Relaxed structures from a DFT study of Ag on Si's site in SiC (F-43m)

They can include metastable forms and reference structures, such as a clean host or a free molecule. Learned potentials proposed many of the starting structures, and made any amorphous part.

A periodic cell (AgC108Si107, charge +1, net moment 2 μB), relaxed in HSE06:
216
Lattice="0 13.0701 0 -13.0701 0 0 0 0 13.0701" pbc="T T T"
Si -4.361 0.002 0.002
Si -6.534 2.181 -0.001
Si -2.217 2.217 0.011
Si -4.371 4.372 0.002
Si -10.889 6.536 -0.001
Si -2.181 6.536 0
Si -13.068 8.709 0.002
Si -8.698 8.699 0.002
Si -10.853 10.852 0.011
Si -6.534 10.889 0
C -7.624 1.088 1.088
C -3.273 1.093 1.093
C -9.793 3.277 1.093
C -5.45 3.271 1.09
C -1.097 3.277 1.09
C -11.982 5.446 1.088
C -7.624 5.446 1.09
C -3.272 5.45 1.09
C -9.799 7.62 1.09
C -5.45 7.62 1.091
C -1.09 7.624 1.09
C -11.977 9.797 1.093
C -7.62 9.798 1.09
C -3.284 9.786 1.099
C -9.793 11.973 1.09
C -5.446 11.98 1.09
C -11.855 1.215 1.214
C -1.226 11.844 1.256
Si -6.534 -0.001 2.18
Si -2.217 0.011 2.216
Si -8.707 2.178 2.177
Si -4.365 2.184 2.184
Si -0.039 2.207 2.207
Si -10.892 4.363 2.177
Si -6.537 4.358 2.18
Si -2.188 4.368 2.184
Si -8.712 6.533 2.18
Si -4.361 6.535 2.182
Si -0.001 6.536 2.18
Si -10.886 8.705 2.184
Si -6.535 8.709 2.182
Si -2.181 8.705 2.185
Si -13.058 10.852 2.216
Si -8.702 10.882 2.184
Si -4.365 10.889 2.185
Si -10.863 13.031 2.207
C -9.793 1.093 3.277
C -5.45 1.09 3.27
C -1.097 1.09 3.277
C -11.977 3.277 3.277
C -7.626 3.268 3.267
C -3.271 3.27 3.27
C -9.802 5.444 3.267
C -5.449 5.445 3.268
C -1.092 5.449 3.269
C -11.98 7.62 3.27
C -7.625 7.621 3.268
C -3.271 7.621 3.271
C -9.8 9.799 3.27
C -5.449 9.799 3.271
C -1.094 9.777 3.293
C -11.98 11.973 3.277
C -7.621 11.978 3.269
C -3.293 11.976 3.293
Si -4.371 0.002 4.371
Si -10.892 2.178 4.363
Si -6.537 2.18 4.358
Si -2.188 2.185 4.367
Si -8.713 4.357 4.356
Si -4.361 4.359 4.359
Si -0.008 4.366 4.366
Si -10.89 6.533 4.358
Si -6.536 6.534 4.358
Si -2.182 6.536 4.361
Si -13.068 8.699 4.371
Si -8.711 8.709 4.359
Si -4.359 8.711 4.36
Si -10.885 10.882 4.367
Si -6.534 10.888 4.361
Si -2.183 10.887 4.366
Si -8.704 13.062 4.366
Si -0.001 13.069 4.364
C -11.982 1.088 5.446
C -7.624 1.09 5.446
C -3.272 1.09 5.45
C -9.802 3.268 5.444
C -5.449 3.269 5.445
C -1.092 3.27 5.448
C -11.98 5.446 5.446
C -7.625 5.445 5.444
C -3.27 5.446 5.446
C -9.801 7.621 5.445
C -5.447 7.623 5.446
C -11.98 9.798 5.45
C -7.624 9.8 5.446
C -9.8 11.978 5.448
C -1.09 11.98 5.447
C -1.091 7.619 5.452
C -3.271 9.799 5.45
C -5.451 11.979 5.452
Si -10.889 -0.001 6.535
Si -6.536 -0.001 6.534
Si -2.181 0 6.536
Si -8.712 2.18 6.533
Si -4.361 2.182 6.535
Si -0.001 2.181 6.535
Si -10.89 4.358 6.533
Si -6.536 4.358 6.534
Si -2.182 4.361 6.535
Si -8.712 6.534 6.534
Si -4.359 6.536 6.535
Si -0.001 6.534 6.534
Si -10.888 8.709 6.535
Si -6.534 8.711 6.535
Si -2.181 8.711 6.536
Si -8.709 10.888 6.535
Si -4.359 10.889 6.536
Si 0.001 10.889 6.536
C -9.799 1.09 7.62
C -5.45 1.091 7.62
C -1.09 1.09 7.624
C -11.98 3.271 7.62
C -7.625 3.269 7.621
C -3.271 3.271 7.621
C -9.801 5.445 7.621
C -5.447 5.447 7.622
C -1.091 5.452 7.618
C -11.979 7.62 7.62
C -7.623 7.623 7.622
C -3.269 7.624 7.624
C -9.798 9.799 7.621
C -5.446 9.801 7.624
C -1.089 9.801 7.623
C -11.98 11.98 7.624
C -7.618 11.979 7.618
C -3.269 11.981 7.623
Si -13.068 0.002 8.709
Si -8.698 0.002 8.698
Si -10.886 2.184 8.704
Si -6.535 2.182 8.709
Si -2.181 2.186 8.704
Si -13.068 4.372 8.698
Si -8.711 4.359 8.708
Si -4.359 4.36 8.711
Si -10.888 6.535 8.709
Si -6.534 6.536 8.711
Si -2.181 6.537 8.71
Si -8.71 8.711 8.711
Si -4.358 8.712 8.712
Si -0.002 8.704 8.703
Si -10.884 10.889 8.704
Si -6.533 10.889 8.71
Si -2.182 10.888 8.708
Si -4.366 13.068 8.703
C -11.977 1.093 9.796
C -7.62 1.09 9.798
C -3.283 1.099 9.786
C -9.8 3.27 9.799
C -5.449 3.271 9.798
C -1.094 3.294 9.777
C -7.624 5.446 9.799
C -11.98 5.45 9.798
C -3.271 5.45 9.799
C -9.798 7.621 9.798
C -5.446 7.624 9.8
C -1.089 7.624 9.801
C -11.971 9.786 9.786
C -7.619 9.799 9.799
C -3.267 9.803 9.802
C -9.776 11.976 9.777
C -5.446 11.981 9.801
C -1.088 11.982 9.802
Si -10.853 0.011 10.852
Si -6.534 0 10.889
Si -13.058 2.217 10.852
Si -8.702 2.185 10.881
Si -4.365 2.186 10.889
Si -10.885 4.368 10.881
Si -6.534 4.361 10.887
Si -2.183 4.366 10.886
Si -8.709 6.536 10.887
Si -4.359 6.537 10.889
Si 0.001 6.536 10.889
Si -10.884 8.705 10.889
Si -6.533 8.711 10.889
Si -2.182 8.709 10.888
Si -8.704 10.887 10.886
Si -4.361 10.888 10.888
Si -0.009 10.864 10.864
Si -2.206 13.061 10.864
C -1.225 1.257 11.844
C -11.813 11.844 11.844
C -9.793 1.09 11.973
C -5.446 1.09 11.98
C -11.98 3.277 11.972
C -7.621 3.27 11.978
C -3.293 3.294 11.976
C -9.8 5.449 11.978
C -1.09 5.447 11.979
C -5.451 5.452 11.978
C -11.98 7.624 11.98
C -7.618 7.619 11.978
C -3.269 7.624 11.98
C -9.776 9.777 11.976
C -5.446 9.801 11.98
C -1.088 9.802 11.981
C -7.623 11.98 11.979
C -3.268 11.982 11.981
Si -10.863 2.207 13.03
Si -8.704 4.366 13.061
Si -0.001 4.364 13.068
Si -6.536 6.534 13.069
Si -4.366 8.704 13.068
Si -2.206 10.864 13.061
Si -8.706 13.069 13.068
Ag -0.013 13.057 13.057

A periodic cell (AgC108Si107, charge -1, net moment 2 μB), relaxed in HSE06:
216
Lattice="0 13.0701 0 -13.0701 0 0 0 0 13.0701" pbc="T T T"
Si -4.355 0.002 0.002
Si -6.537 2.179 0
Si -2.202 2.202 0.007
Si -8.706 4.364 -0.001
Si -4.37 4.37 0.001
Si -0.002 4.355 0.001
Si -10.891 6.536 -0.001
Si -6.534 6.534 -0.001
Si -2.179 6.536 0
Si -4.365 8.706 -0.001
Si -6.536 10.891 -0.001
C -7.625 1.089 1.089
C -3.279 1.096 1.096
C -9.784 3.287 1.09
C -5.452 3.272 1.092
C -1.097 3.278 1.096
C -11.981 5.446 1.089
C -7.62 5.451 1.09
C -3.273 5.451 1.092
C -9.799 7.621 1.09
C -5.451 7.62 1.09
C -1.09 7.625 1.089
C -11.977 9.802 1.085
C -7.621 9.799 1.09
C -3.287 9.784 1.09
C -9.802 11.976 1.085
C -5.447 11.981 1.089
C -11.859 1.242 1.242
C -1.242 11.859 1.242
Si -10.879 -0.001 2.19
Si -6.537 0 2.178
Si -2.202 0.007 2.201
Si -8.712 2.18 2.18
Si -4.363 2.182 2.181
Si -0.008 2.202 2.201
Si -10.893 4.358 2.182
Si -6.538 4.359 2.18
Si -2.182 4.363 2.181
Si -8.713 6.535 2.179
Si -4.359 6.537 2.18
Si -0.001 6.536 2.178
Si -10.893 8.716 2.173
Si -6.535 8.713 2.179
Si -2.18 8.712 2.18
Si -8.716 10.892 2.173
Si -4.358 10.892 2.182
Si 0.001 10.879 2.19
C -9.784 1.091 3.286
C -5.452 1.092 3.272
C -1.097 1.096 3.278
C -11.985 3.296 3.295
C -7.624 3.271 3.27
C -3.272 3.271 3.271
C -9.801 5.448 3.27
C -5.448 5.447 3.269
C -1.092 5.451 3.272
C -11.979 7.623 3.268
C -7.624 7.624 3.268
C -3.271 7.624 3.27
C -9.802 9.802 3.267
C -5.448 9.8 3.27
C -1.091 9.784 3.286
C -11.98 11.98 3.271
C -7.623 11.979 3.268
C -3.296 11.984 3.295
Si -8.706 0 4.364
Si -4.37 0.001 4.369
Si -0.002 0.002 4.354
Si -10.893 2.183 4.358
Si -6.538 2.181 4.359
Si -2.182 2.182 4.362
Si -8.714 4.358 4.357
Si -4.359 4.359 4.358
Si -0.002 4.37 4.369
Si -10.891 6.535 4.357
Si -6.536 6.536 4.357
Si -2.181 6.537 4.359
Si -8.713 8.713 4.355
Si -4.358 8.714 4.357
Si 0 8.705 4.364
Si -10.892 10.891 4.356
Si -6.535 10.891 4.357
Si -2.183 10.892 4.358
C -11.981 1.09 5.446
C -9.801 3.27 5.448
C -5.448 3.27 5.447
C -7.624 5.446 5.446
C -3.27 5.447 5.447
C -9.8 7.623 5.444
C -5.446 7.624 5.446
C -11.979 9.8 5.447
C -7.623 9.8 5.444
C -3.27 9.8 5.448
C -9.8 11.979 5.447
C -1.09 11.981 5.446
C -7.62 1.091 5.45
C -3.273 1.092 5.451
C -1.092 3.272 5.451
C -11.98 5.452 5.452
C -1.091 7.62 5.45
C -5.452 11.98 5.452
Si -10.891 -0.001 6.536
Si -6.534 0 6.534
Si -2.179 0 6.536
Si -8.713 2.179 6.535
Si -4.359 2.181 6.537
Si -0.001 2.179 6.536
Si -10.891 4.357 6.535
Si -6.536 4.357 6.535
Si -2.181 4.359 6.537
Si -8.713 6.534 6.534
Si -4.358 6.536 6.535
Si 0 6.534 6.534
Si -10.889 8.71 6.533
Si -6.534 8.713 6.534
Si -2.18 8.713 6.535
Si -8.71 10.889 6.533
Si -4.357 10.891 6.535
Si 0 10.891 6.536
C -9.799 1.09 7.62
C -5.451 1.091 7.62
C -1.09 1.089 7.624
C -11.979 3.269 7.623
C -7.624 3.268 7.623
C -3.271 3.271 7.623
C -9.8 5.444 7.622
C -5.446 5.446 7.623
C -1.091 5.451 7.62
C -11.979 7.613 7.613
C -7.622 7.622 7.621
C -3.269 7.624 7.623
C -9.797 9.796 7.616
C -5.444 9.8 7.622
C -1.09 9.799 7.62
C -11.979 11.979 7.623
C -7.613 11.979 7.613
C -3.269 11.979 7.623
Si -4.365 0 8.705
Si -10.893 2.173 8.715
Si -6.535 2.179 8.713
Si -2.18 2.18 8.712
Si -8.713 4.355 8.713
Si -4.358 4.358 8.714
Si 0 4.364 8.705
Si -10.889 6.533 8.71
Si -6.534 6.534 8.712
Si -2.18 6.535 8.713
Si -13.066 8.699 8.699
Si -8.711 8.711 8.71
Si -4.355 8.713 8.713
Si -10.885 10.884 8.71
Si -6.534 10.889 8.71
Si -2.174 10.892 8.715
Si -13.068 13.068 8.719
Si -8.699 13.066 8.699
C -11.976 1.085 9.801
C -7.621 1.09 9.798
C -3.287 1.091 9.784
C -9.802 3.267 9.801
C -5.448 3.27 9.8
C -1.091 3.287 9.784
C -11.979 5.447 9.799
C -7.623 5.444 9.8
C -3.27 5.448 9.8
C -9.797 7.617 9.796
C -5.444 7.623 9.8
C -1.09 7.621 9.798
C -11.978 9.765 9.765
C -7.617 9.796 9.796
C -3.268 9.802 9.801
C -9.765 11.978 9.765
C -5.448 11.979 9.799
C -1.086 11.976 9.801
Si -6.536 -0.001 10.891
Si -2.19 -0.001 10.879
Si -8.716 2.173 10.892
Si -4.358 2.183 10.892
Si 0.001 2.19 10.879
Si -10.892 4.357 10.891
Si -6.535 4.357 10.89
Si -2.183 4.358 10.892
Si -8.71 6.533 10.889
Si -4.357 6.535 10.89
Si 0.001 6.536 10.891
Si -10.885 8.711 10.884
Si -6.534 8.71 10.889
Si -2.174 8.716 10.892
Si -13.036 10.875 10.875
Si -8.711 10.885 10.884
Si -4.357 10.891 10.891
Si -10.875 13.036 10.875
C -11.823 11.823 11.822
C -1.242 1.242 11.859
C -9.802 1.085 11.976
C -5.447 1.09 11.98
C -11.98 3.271 11.979
C -7.623 3.269 11.978
C -3.296 3.296 11.984
C -9.8 5.447 11.979
C -1.09 5.446 11.98
C -5.452 5.452 11.979
C -11.979 7.624 11.979
C -7.613 7.613 11.978
C -3.269 7.623 11.978
C -9.766 9.765 11.978
C -5.448 9.8 11.979
C -1.086 9.802 11.976
C -7.624 11.979 11.979
C -3.271 11.98 11.979
Si -10.876 10.875 13.035
Ag -13.048 13.048 13.048
Si -10.879 2.19 13.069
Si -13.068 8.719 13.068
Si -8.699 8.699 13.065
Si -2.19 10.879 13.069
Si -8.719 13.068 13.068

A periodic cell (AgC108Si107, charge -2, net moment 1 μB), relaxed in HSE06:
216
Lattice="0 13.0701 0 -13.0701 0 0 0 0 13.0701" pbc="T T T"
Si -4.347 0.001 0.001
Si -6.534 2.178 -0.001
Si -10.892 6.536 -0.001
Si -6.536 6.534 -0.001
Si -2.179 6.536 0
Si -13.069 8.723 0.001
Si -4.365 8.705 0.004
Si -6.534 10.891 0
Si -2.178 10.892 0.031
C -7.625 1.088 1.089
C -3.273 1.092 1.092
C -9.784 3.286 1.085
C -5.451 3.271 1.091
C -1.097 3.274 1.089
C -11.981 5.445 1.089
C -7.621 5.449 1.09
C -3.273 5.45 1.091
C -9.799 7.619 1.091
C -5.454 7.616 1.091
C -1.09 7.624 1.09
C -11.978 9.797 1.092
C -7.62 9.797 1.091
C -3.295 9.775 1.091
C -9.796 11.973 1.089
C -5.446 11.98 1.09
C -11.835 1.236 1.236
C -1.234 11.836 1.26
Si -6.534 -0.001 2.178
Si -8.716 2.177 2.177
Si -4.354 2.173 2.173
Si -0.012 2.186 2.186
Si -10.893 4.354 2.177
Si -6.537 4.356 2.178
Si -2.18 4.356 2.174
Si -8.714 6.533 2.178
Si -4.359 6.535 2.18
Si -0.001 6.536 2.178
Si -10.897 8.716 2.173
Si -6.535 8.711 2.18
Si -2.18 8.715 2.184
Si -8.714 10.89 2.174
Si -4.355 10.89 2.184
Si -0.024 10.882 2.185
Si -2.188 13.046 2.185
Si -10.884 13.058 2.186
C -9.784 1.085 3.286
C -5.451 1.091 3.271
C -1.097 1.089 3.274
C -11.985 3.286 3.287
C -7.625 3.269 3.269
C -3.271 3.269 3.269
C -9.801 5.445 3.269
C -5.448 5.445 3.269
C -1.093 5.448 3.27
C -11.979 7.619 3.271
C -7.625 7.622 3.269
C -3.273 7.62 3.272
C -9.801 9.799 3.269
C -5.45 9.797 3.272
C -1.087 9.767 3.303
C -11.981 11.973 3.274
C -7.622 11.977 3.27
C -3.303 11.983 3.302
Si -0.002 13.068 4.35
Si -10.893 2.177 4.354
Si -6.537 2.178 4.356
Si -2.18 2.174 4.356
Si -8.715 4.355 4.355
Si -4.358 4.355 4.355
Si -0.002 4.364 4.364
Si -10.892 6.533 4.356
Si -6.536 6.534 4.356
Si -2.18 6.535 4.359
Si -8.715 8.712 4.355
Si -4.357 8.713 4.358
Si -0.003 8.7 4.369
Si -10.896 10.89 4.356
Si -6.535 10.89 4.359
Si -2.182 10.888 4.354
Si -8.706 13.068 4.364
Si -4.37 13.067 4.369
C -11.981 1.089 5.445
C -7.621 1.09 5.449
C -9.801 3.269 5.445
C -5.449 3.269 5.445
C -1.093 3.27 5.448
C -11.98 5.449 5.449
C -7.625 5.445 5.445
C -3.271 5.446 5.446
C -9.801 7.621 5.445
C -5.448 7.622 5.447
C -7.624 9.799 5.446
C -9.8 11.977 5.448
C -1.091 11.979 5.446
C -3.273 1.091 5.45
C -1.091 7.614 5.456
C -11.979 9.797 5.45
C -3.272 9.798 5.451
C -5.455 11.979 5.456
Si -10.892 -0.001 6.536
Si -6.536 -0.001 6.534
Si -2.179 0 6.536
Si -8.714 2.178 6.533
Si -4.359 2.18 6.535
Si -0.001 2.178 6.536
Si -10.892 4.356 6.533
Si -6.536 4.357 6.534
Si -2.181 4.359 6.535
Si -8.713 6.534 6.534
Si -4.357 6.535 6.535
Si -0.001 6.534 6.534
Si -10.89 8.711 6.535
Si -6.534 8.713 6.535
Si -2.179 8.713 6.536
Si -8.711 10.89 6.535
Si -4.357 10.891 6.536
Si 0 10.891 6.536
C -9.799 1.091 7.619
C -5.454 1.091 7.616
C -1.09 1.09 7.624
C -11.979 3.271 7.619
C -7.625 3.269 7.622
C -3.273 3.272 7.62
C -9.801 5.445 7.621
C -5.448 5.447 7.622
C -1.091 5.456 7.615
C -11.979 7.616 7.616
C -7.623 7.622 7.622
C -3.27 7.625 7.625
C -9.798 9.797 7.62
C -5.445 9.8 7.625
C -1.091 9.8 7.623
C -11.98 11.979 7.624
C -7.614 11.979 7.615
C -3.27 11.979 7.623
Si -13.069 0.001 8.723
Si -4.365 0.004 8.705
Si -10.897 2.173 8.716
Si -6.535 2.18 8.711
Si -2.18 2.184 8.715
Si -8.715 4.355 8.712
Si -4.357 4.358 8.713
Si -0.003 4.369 8.7
Si -10.89 6.535 8.711
Si -6.535 6.535 8.713
Si -2.179 6.536 8.713
Si -13.066 8.705 8.705
Si -8.712 8.713 8.713
Si -4.354 8.716 8.716
Si -10.886 10.89 8.715
Si -6.534 10.891 8.713
Si -2.171 10.899 8.722
Si -8.701 13.067 8.7
C -11.978 1.092 9.797
C -7.62 1.091 9.797
C -3.295 1.091 9.775
C -9.801 3.269 9.799
C -5.45 3.272 9.797
C -1.087 3.302 9.767
C -7.624 5.446 9.799
C -11.979 5.45 9.797
C -3.272 5.451 9.798
C -9.798 7.619 9.797
C -5.445 7.625 9.8
C -1.091 7.623 9.8
C -11.979 9.775 9.775
C -7.619 9.798 9.798
C -3.267 9.803 9.803
C -9.767 11.983 9.767
C -5.447 11.979 9.8
C -1.087 11.983 9.805
Si -6.534 0 10.891
Si -2.178 0.031 10.892
Si -8.714 2.174 10.89
Si -4.355 2.184 10.89
Si -0.024 2.185 10.882
Si -10.896 4.356 10.89
Si -6.535 4.359 10.89
Si -2.182 4.354 10.888
Si -8.711 6.535 10.89
Si -4.357 6.536 10.891
Si 0 6.536 10.891
Si -10.886 8.715 10.89
Si -6.534 8.713 10.891
Si -2.171 8.722 10.899
Si -13.039 10.892 10.892
Si -8.716 10.888 10.888
Si -4.348 10.899 10.899
Si -10.885 13.046 10.882
C -1.234 1.26 11.836
C -11.81 11.836 11.836
C -9.796 1.088 11.973
C -5.446 1.09 11.98
C -11.982 3.274 11.973
C -7.622 3.27 11.977
C -3.303 3.302 11.983
C -9.8 5.448 11.977
C -1.091 5.446 11.979
C -5.455 5.456 11.979
C -11.98 7.624 11.979
C -7.614 7.615 11.979
C -3.27 7.623 11.979
C -9.768 9.767 11.983
C -5.447 9.8 11.979
C -1.087 9.805 11.983
C -7.624 11.979 11.979
C -3.265 11.983 11.983
Si -2.188 2.185 13.046
Si -10.885 10.882 13.046
Si -10.884 2.186 13.058
Si -0.002 4.349 13.068
Si -8.706 4.364 13.068
Si -4.37 4.369 13.067
Si -8.701 8.7 13.067
Si -8.721 13.068 13.068
Ag -0.009 13.061 13.061
